Computed values

We ran r²SCAN on fluorine replacing oxygen (FO) in cubic cadmium peroxide in Pa3̄, no. 205 (1 out of 16) and found that its substitution energy E_sub is -1.59 eV.
When gallium replacing niobium (GaNb) in A15 Nb₃In (1 out of 24) is calculated with PET-OMAD-S (machine-learned potential), the substitution energy E_sub is -0.26 eV.
We ran PET-MAD-S 1.6 (machine-learned potential) on B substituting for Si (site 3 of 9) in Sn7Si9 in Cm (1 in 27) and found that its substitution energy E_sub is 0.57 eV.
When Cd substituting for Zn in Zn2Si3O8 in C2/m (1 in 6) is calculated with r²SCAN+D3(BJ)-ATM, the substitution energy E_sub is 1.61 eV.
We ran r²SCAN on manganese replacing nickel (MnNi) in L12 PtNi₃ (1 out of 24) and found that its substitution energy E_sub is -0.91 eV.
When arsenic replacing tellurium (AsTe) (site 3 of 3) in Hf₂Nb₂S₅Te₃ in Pm, no. 6 (1 out of 6) is calculated with PET-OMAD-S (machine-learned potential) (remark: doubtful: it includes the strain energy of another functional's geometry), the substitution energy E_sub is 0.61 eV.
When gold replacing aluminum (AuAl) in L21 NbRu₂Al (1 out of 8) is calculated with MACE-MPA-0 (machine-learned potential), the substitution energy E_sub is 2.71 eV.
When cadmium replacing germanium (CdGe) in Cr₃Ge in Pm3̄n, no. 223 (1 out of 8) is calculated with HSE06, the substitution energy E_sub is 3.56 eV.